DFT results

Crystal & Space group & System & Method & Average electron effective mass [m_0] \\
\hline
IrN2 & P21/c & -2.25% biaxial strain in the (100) plane, other dimensions held & HSE06 hybrid DFT & 1.57 \\